Simulation summary

Compound & Symmetry & Case & Functional & Result \\
\hline
BaPbZr2O6 & Amm2 & -2.4% biaxial strain in the (001) plane & DFT (PBEsol) & maximum first-shell bond length around oxygen 2.308 Å; relative change in the (001) interplanar spacing 2.697 % \\
NbTa2AsO10 & Amm2 & - & DFT (PBE) & maximum first-shell bond length around oxygen 2.002 Å \\
TiO2-II & - & +1.5% biaxial strain parallel to (100) & DFT (PBE) & maximum first-shell bond length around oxygen 2.142 Å; relative change in the (100) interplanar spacing -1.482 % \\
Ni3MnO4 & P2/m & +2% biaxial strain parallel to (001) & DFT (PBEsol) & maximum first-shell bond length around oxygen 2.155 Å; relative change in the (001) interplanar spacing -1.692 % \\
Si2GeO6 & C222 & +2.4% biaxial strain in the (100) plane & DFT (PBEsol) & maximum first-shell bond length around oxygen 1.757 Å; relative change in the (100) interplanar spacing -2.378 % \\
BPO4 & P1 & -3% biaxial strain parallel to (001) & DFT (PBEsol) & maximum first-shell bond length around oxygen 1.652 Å; relative change in the (001) interplanar spacing 0.842 % \\
ordered Ba0.5Ca0.5TiO3 & Imm2 & +2% biaxial strain parallel to (001) & DFT (PBEsol) & maximum first-shell bond length around oxygen 2.011 Å; relative change in the (001) interplanar spacing -1.292 % \\
TiSi2O6 & C222 & +1.2% biaxial strain in the (100) plane & DFT (LDA) & maximum first-shell bond length around oxygen 1.796 Å; relative change in the (100) interplanar spacing -1.260 % \\